- O vacancy near the interface of SiO2 on both polar faces of 4H-SiC, 3.4 Å into the amorphous SiO2 from interface 1, the Si face (0001) of 4H-SiC against SiO2, site bonded to 2 Si: r2SCAN (remark: one site in one model; the same calculation in HSE06 missed its lab check) (+2/0) charge transition level above the VBM of 4H-SiC 0.47 eV
- O vacancy near the (0001)-oriented 4H-SiC/Al2O3 interface, 4H-SiC(0001)/a-Al2O3, Si face, interface 1, 5.4 Å into a-Al2O3, site coordinated by 3 Al: TASK (remark: one site in one model; one charge is only metastable; the same calculation in HSE06 missed its lab check) (+1/0) charge transition level above the VBM of 4H-SiC -0.61 eV